DFT results

We ran HSE06 on ordered ZnS0.25Se0.75 in Cm, no. 8 and found that its calculated band gap is 2.6 eV.

When Zn6S5Se in Cm, no. 8 is calculated with r²SCAN, the lattice constant a is 6.653 Å, the lattice constant b is 3.841 Å and the lattice constant c is 18.99 Å.